Calculated properties

With r²SCAN with semicore states, we obtain for an O atom (bonded to 3 In at 2.06 to 2.18 Å) in amorphous InGaZnO4 of low density (5.53 g/cm³) (defect-free, quenched sample 3) (remark: such values missed their lab check; a learned potential made the glass) a C_Q(¹⁷O) of 4.10 MHz.